Kr (Fm-3m, no. 225) by vdW-DF3-opt1 => calculated energy gap 7.05 eV [observed: Kr (solid): band gap 11.6 eV (ionization to conduction band bottom)]
In2GaAlN4 (Amm2), -0.5% uniaxial strain along [100] by AK13 => optical absorption threshold at 10 per micron 3.001 eV, reflectance R at λ = 589 nm 18.37 %, n at 589 nm 2.475, optical extinction coefficient at a wavelength of 589 nm 0.227, n at 193 nm 2.392, optical extinction coefficient at a wavelength of 193 nm 1.086
C4Se6 (P21/c, no. 14) by LDA => average electron effective mass 1.28 m_e
C10H14N4O3 (P-1, no. 2) by r2SCAN+D3(BJ) (remark: doubtful: the cell isn't fully relaxed) => hole conductivity effective mass (directional harmonic mean) 5.620 m_e
InAl3As3P (Amm2), +3% shear strain between [100] and [001] by PBE0 => calculated direct band gap 2.497 eV, median optical transition energy 5.793 eV
C4H6N2O2Ge (Pmmn, no. 59) by rVV10 => ΔEf -0.38 eV per atom
TiTaRu3Al3 (Pmm2, no. 25) by PBEsol => near-Fermi-level density of states (DOS, window half-width ≈ 0.2 eV) 0.675 states/eV per atom
HfWSe4 (P2/m, no. 10) by rVV10 => V/N 23.2 Å³ per atom
Heusler MnFe2Si by PBEsol+DMFT => largest paramagnetic-state d-shell local moment at long times 2.668 Bohr magnetons, largest instantaneous d-shell moment m_inst 3.011 Bohr magnetons
TlIrS2 (P63/mmc, no. 194) by HSE06 => elastic stiffness constant C33 89.78 GPa, elastic stiffness constant C44 18.59 GPa, ν (Hill average) 0.320, longitudinal sound velocity vl (polycrystalline) 3.581 km/s, transverse wave speed cT in a polycrystalline solid 1.844 km/s, θD^el 225.0 K
K2ZnSnSe4 (I-42m) by MS-PBEl => hole conductivity effective mass (directional harmonic mean) 0.922 m_e
BaFePtP2 (F222) by optB88-vdW (remark: doubtful: it includes the strain energy of another functional's geometry) => ΔEf -0.80 eV per atom
Pd2AuMg (P42/mmc), +1.5% uniaxial strain along [110] by r²SCAN => lattice parameter a 6.538 Å, lattice parameter c 5.996 Å, mass per unit volume 11.25 g cm⁻³, mean NN distance 2.719 Å, minimum first-shell distance around Pd 2.682 Å, longest center-to-vertex distance in the Pd coordination polyhedron 3.373 Å
Co2Fe5Ni5 (C2/m, no. 12) by r²SCAN => near-Fermi-level density of states (DOS, window half-width ≈ 0.4 eV) 0.648 states/eV per atom, electron spin polarization in an energy window around EF -58.70 %, largest single-site spin moment (m_max) 3.038 Bohr magnetons
HfZr2CrC4 (C2/m), on the lattice of HfTi2CrC4 by r²SCAN => magnetic moment per atom 0.21 μ_B/atom
TiAu6Sn (C2/m, no. 12), under biaxial strain of +2.25% in the (001) plane by r²SCAN => V/N 18.1 Å³ per atom
CdHgZn4Se6 (P3m1) by HSE06 => calculated direct band gap 1.155 eV, hole conductivity effective mass (directional harmonic mean) 0.379 m_e
CoSn2 (I4/mcm, no. 140) by SCAN+rVV10 => near-Fermi-level density of states (DOS, window half-width ≈ 0.2 eV) 0.449 states/eV per atom
BaAg2MnTe4 (I222, no. 23) by PBEsol => magnetic moment per atom 0.43 μ_B/atom
BeCdHgSe3 (P3m1, no. 156) by HSE06 => average electron effective mass 0.11 m_e
Mg8TiSi3O16 (Pm, no. 6) by r²SCAN => lattice parameter a 4.815 Å, unit-cell edge length b 5.982 Å, lattice parameter c 10.21 Å, mass per unit volume 3.291 g cm⁻³, mean NN distance 1.784 Å, lattice parameter β (conventional cell) 90.02 °
Ba2FeNbO6 (P4/mmm), started as P4/mmm by LAK => near-Fermi-level density of states (DOS, window half-width ≈ 0.2 eV) 0.106 states/eV per atom, electron spin polarization in an energy window around EF -40.56 %, largest single-site spin moment (m_max) 4.113 Bohr magnetons
MnCo2Ga3 (P4/mmm) by MACE-MPA-0 (machine-learned potential) => ΔEf -0.24 eV per atom
ordered RbNaAgSb0.5P0.5 (Pm, no. 6) by PBEsol => V/N 28.4 Å³ per atom
W5MoN6 (P3m1, no. 156) by PBEsol => B0 314 GPa
WMo2CrC4 (Pmm2, no. 25), ordering with Pmm2 symmetry, 22% of pairs unlike by r²SCAN => V/N 9.9 Å³ per atom
SrAg4Zn (P-6m2, no. 187) by HISS => B0 59 GPa
Cu2MnSiS3Se (Cm, no. 8) by revTPSS => calculated energy gap 0.78 eV
Y4BiSb3 (Cmmm) by r²SCAN => V/N 30.3 Å³ per atom
TiTa2Mo (P42/mmc) by PET-MAD-S 1.6 (machine-learned potential) => ΔEf -0.10 eV per atom
CH4N2Se (P4/nmm, no. 129) by LDA (remark: doubtful: it relaxed to a cell whose proportions differ from the given one's by over 8%) => elastic stiffness constant C33 58.79 GPa, elastic stiffness constant C44 11.11 GPa, ν (Hill average) 0.323
CaY2Au2AgIn3 (Imm2, no. 44) by LDA => near-Fermi-level density of states (DOS, window half-width ≈ 0.4 eV) 0.455 states/eV per atom